Computed values

Calculations on Al_Si at the (111) intrinsic stacking fault in Si [No. 227] (charge 0, carrier retained (heavily doped case), bulk site taken as zero) with PBEsol on rescaled r2SCAN geometries (VASP) (remark: not checked against measurements) yield a site energy at 0.4 Å from the fault center (hexagonal stacking) of -0.126 eV and a site energy at 2.8 Å from the fault center (hexagonal stacking) of -0.090 eV.
Calculations on the reaction [C5H7O2]* + Ru(EtCp)2 → EtCp* + [C5H7O2]Ru(EtCp) (Ru(EtCp)2 = bis(ethylcyclopentadienyl)ruthenium) at a full inhibitor layer of acetylacetone (enol) (bound by Hacac + NH2* → C5H7O2* + NH3; 3.4 per nm²) on amorphous Si3N4 with 4.3 NH2 and 4.3 NH per nm² (1.16 nm² cell) with HSE06-D3(BJ)//r2SCAN+rVV10 (remark: not checked against measurements; from a constrained structure, not a true saddle; its edge-sharing tetrahedra may be unusually reactive; one patch of a glass that a learned potential made; the slab has a lower form) yield a transition-state level, with the zero of energy at the separated reactants of 7.54 eV and an activation energy Ea referenced to the adsorbed state of 8.30 eV.